DFT results

formula & symmetry & case & method & remark & result \\
\hline
Ca$_{2}$O$_{7}$Ru$_{2}$ & Imma, #74 & V$_{Ru}^{×}$ defect (site 1 of 2), 44-atom host supercell & DFT (r2SCAN) & doubtful & DOS near E$_{F}$ (about ±0.4 eV) 0.337 states/eV per atom; spin polarization around the Fermi energy 39.48 %; cell spin magnetic moment 8.005 μB; largest local magnetic moment (spin contribution) 1.690 μB \\
Ga$_{3}$Ge$_{2}$Y$_{3}$Zn & P31m, #157 & O$_{i}^{×}$ defect, 27-atom host supercell & vdW-DF3-opt2 & - & DOS near E$_{F}$ (about ±0.4 eV) 0.386 states/eV per atom \\
Lu$_{5}$OSn$_{3}$ & Fmmm, #69 & V$_{Lu}^{×}$ defect (site 1 of 3), 36-atom host supercell & r2SCAN+rVV10 & - & DOS near E$_{F}$ (about ±0.4 eV) 0.428 states/eV per atom \\
Ir3Si & I4/mcm & Bi substituting for Si, 25% Bi & hybrid DFT (HSE06) & doubtful: the average over energy may be far from the value at the Fermi level itself, and can even change the other way & DOS near E$_{F}$ (about ±0.4 eV) 0.371 states/eV per atom \\
Hf2Pt9Ga & P4/mmm & - & r2SCAN+SOC & - & DOS near E$_{F}$ (about ±0.4 eV) 0.373 states/eV per atom \\
ZrGa2-type Al$_{2}$Ti & - & Ru$_{Al}$ defect (site 1 of 3), sublattice concentration 1/24 & DFT (PBEsol) & - & DOS near E$_{F}$ (about ±0.4 eV) 0.557 states/eV per atom \\
CuMg$_{5}$Zn$_{4}$ & P4/mmm, #123 & O$_{i}^{×}$ defect, 40-atom host supercell & hybrid DFT (HSE06) & - & DOS near E$_{F}$ (about ±0.4 eV) 0.246 states/eV per atom \\
Ti2NbMo3N6 & R3 & B substituting for N (site 1 of 2), 1 in 24 & hybrid DFT (HSE06) & - & DOS near E$_{F}$ (about ±0.4 eV) 0.249 states/eV per atom \\
CdGaRh$_{8}$Sc$_{4}$Zn$_{2}$ & I4/mmm, #139 & - & DFT (r2SCAN) & - & DOS near E$_{F}$ (about ±0.4 eV) 0.386 states/eV per atom \\
MgSc$_{2}$Zr & P4/mmm, #123 & Ti$_{Zr}$ defect, sublattice concentration 1/8 & hybrid DFT (HSE06) & - & DOS near E$_{F}$ (about ±0.4 eV) 0.746 states/eV per atom \\
Co$_{2}$MnSn & P4/mmm, #123 & Ge$_{Sn}$ defect, 12.5% Ge-doped & AM05 & - & DOS near E$_{F}$ (about ±0.4 eV) 0.583 states/eV per atom; spin polarization around the Fermi energy 26.21 %; cell spin magnetic moment 40.02 μB; largest local magnetic moment (spin contribution) 3.155 μB \\
CoO$_{2}$Pt delafossite & - & Pb$_{Co}$ defect, sublattice concentration 1/7 & BEEF-vdW & - & DOS near E$_{F}$ (about ±0.4 eV) 0.363 states/eV per atom \\